Calculated properties

We ran PBEsol on r2SCAN geometries on the recoil ejection of HfCl from the surface of hydroxylated m-HfO$_2$ ($\bar{1}$11) with 2.3/nm² terminal OH and 2.3/nm² bridging OH, subsequently modified by replacing OH with Cl (3.1/nm²) (outward-normal kick to the whole HfCl group incl. shared ligands, 6 Hf-O, 1 Hf-Cl and 1 Cl-Hf bonds to the surface, Hf 2.51 Å below the highest atom, 1.31 nm² cell, 0 K) (remark: not checked against measurements) and found that its frozen-atom removal energy (to take neutral HfCl far away with every atom frozen) is 21.50 eV.